Computed values

Ga₀.₇₅Sc₀.₂₅N (wurtzite), Lu content 16.7% of cation sites, σ = 0, monodomain, single SQS configuration, Ga₂₈Sc₁₂Lu₈N₄₈ | PBEsol (remark: not checked against measurements) | piezoelectric constant e33: 2.29 C/m² | piezoelectric constant e31: -0.58 C/m² | piezoelectric constant e15: -0.24 C/m² | piezoelectric constant e31,f of a clamped film: -2.16 C/m²